DFT results

We ran r2SCAN+SOC on TiMoC$_2$ (space group R3m, No. 160) and found that its density of states within about 0.2 eV of the Fermi energy is 0.050 states/eV per atom. We ran vdW-DF3-opt1 on SnAs (space group P63/mmc) (remark: doubtful) and found that its Fermi-surface average of v$_F$ is 8.974 10⁵ m/s. We ran WC on V$_2$Os (space group P-3m1, No. 164) and found that its density of states within about 0.2 eV of the Fermi energy is 0.585 states/eV per atom. We ran DFT-PBEsol on Hf$_2$V$_3$Cu (space group R-3m, No. 166) (lattice fixed to that of Hf$_2$V$_3$Pt) and found that its density of states within about 0.2 eV of the Fermi energy is 1.120 states/eV per atom, its direction-averaged Drude plasma frequency is 3.579 eV, its in-plane Drude plasma frequency is 3.703 eV, its ω$_p$ ∥ c is 3.319 eV, its mean ρ$_0$ × λ over crystal directions is 10.68 10⁻¹⁶ Ω m² and its ρλ figure of merit for basal-plane transport is 9.945 10⁻¹⁶ Ω m².